First-principles data

| compound | symmetry | case | theory | remark | Fermi contact hyperfine coupling of ⁵³Cr [MHz] | axial part (A∥ − A_iso)/2 of the ⁵³Cr hyperfine tensor [MHz] |
|---|---|---|---|---|---|---|
| Si (silicon) | - | Cr_i–Zn_Si pair, charge -1, spin 5/2, about C3v symmetry, nucleus: Cr with 1 Zn at 2.48 Å and 9 Si at 2.51 to 2.78 Å, part of the defect and with the most spin | PBEsol on HSE06 geometries | transition-metal guests' couplings missed their lab check; the orbital term is left out, and may be large | 10.7 | 0.74 |
| hexagonal La2O3 | P-3m1 | Cr on La's site, charge 0, spin 3/2, about Cs symmetry, nucleus: Cr with 4 O at 1.86 to 1.94 Å, part of the defect and with the most spin | DD-PBE0 on HSE06 geometries | transition-metal guests' couplings missed their lab check; the orbital term is left out, and may be large | 28.0 | 1.08 |